Simulation summary

crystal; symmetry; case; method; remark; result
AgInSe2 (AISe); R-3m; +2.4% shear strain between [0001] and [11-20]; r2SCAN; -; "density of states within about 0.2 eV of the Fermi level 0.146 states/eV per atom; energy relative to the unstrained cell -0.459 meV/atom; shear stress -0.009 GPa"
CdSbS2Cl; C2/m; -; HSE12; -; mean electron effective mass 0.38 electron masses
SrCaPd8Sn4; I422; -; HSE06; -; density of states within about 0.4 eV of the Fermi level 0.314 states/eV per atom
C5H10N10O2; P-1; at 2 GPa; HSE06+D3; -; computed band gap 4.57 eV
Ag7Pb3; C2/m; -; PBEsol; -; volume 20.0 Å³ per atom
BaReF6; R-3m; -; TM; doubtful; mean electron effective mass 3.94 electron masses
LiZrRhSi; F-43m; -; r2SCAN; -; "hole mass (harmonic mean over directions) 0.920 m_e; shear modulus (Hill average) 75.00 GPa; Young's modulus (Hill average) 193.5 GPa; elastic constant C11 218.6 GPa; elastic constant C12 120.8 GPa"
NbCdI4; C2/m; +1.5% shear strain between [001] and [010]; r²SCAN+D3(BJ); -; "density of states within about 0.2 eV of the Fermi level 0.758 states/eV per atom; energy relative to the unstrained cell 0.454 meV/atom; shear stress 0.287 GPa"